Computed values

| Crystal | Symmetry | System | Method | Result |
|---|---|---|---|---|
| Cu4SSeTe2 | P3m1 | +3% biaxial strain in the (10-10) plane, other dimensions held | SCAN+rVV10 | density of states within about 0.2 eV of the Fermi energy 0.771 states/eV per atom |
| AgB | P-3m1 | - | r2SCAN | density of states within about 0.2 eV of the Fermi energy 0.325 states/eV per atom; mean magnitude of the group velocity on the Fermi surface 8.735 10⁵ m/s; orientationally averaged unscreened plasma frequency 8.042 eV; ħω_p,ab 8.673 eV; Drude plasma energy ħω_p along the c axis 6.601 eV; direction-averaged ρλ 8.198 10⁻¹⁶ Ω m² |
| Zr2InN | R3m | - | PBEsol | density of states within about 0.2 eV of the Fermi energy 0.450 states/eV per atom; mean magnitude of the group velocity on the Fermi surface 3.774 10⁵ m/s; Voigt–Reuss–Hill shear modulus 85.15 GPa; Young's modulus (Voigt–Reuss–Hill average) 213.1 GPa; elastic modulus C11 258.6 GPa; elastic modulus C12 72.23 GPa |
| Cu3Au-type Ni3In | - | +1% uniaxial strain along [110] | r²SCAN-L | density of states within about 0.2 eV of the Fermi energy 0.821 states/eV per atom; mean magnitude of the group velocity on the Fermi surface 2.675 10⁵ m/s; spin polarisation in the vicinity of the Fermi level -62.60 %; largest atomic spin magnetic moment 0.302 Bohr magnetons |
| Rh3CoGa2 | P-3m1 | - | HSE06 | density of states within about 0.2 eV of the Fermi energy 0.175 states/eV per atom; spin polarisation in the vicinity of the Fermi level -7.84 %; largest atomic spin magnetic moment 2.396 Bohr magnetons |
| SrGaN | P4/nmm | -3% uniaxial strain along [100] | r2SCAN | density of states within about 0.2 eV of the Fermi energy 0.167 states/eV per atom; energy relative to the unstrained structure 4.952 meV atom⁻¹; σ_uniaxial (tensile > 0) -2.903 GPa |
| BaZnCu | P-6m2 | on the lattice of BaAuCu | LDA | density of states within about 0.2 eV of the Fermi energy 0.636 states/eV per atom; mean magnitude of the group velocity on the Fermi surface 5.602 10⁵ m/s |
| YInH6 | R-3m | - | LDA | density of states within about 0.2 eV of the Fermi energy 0.172 states/eV per atom |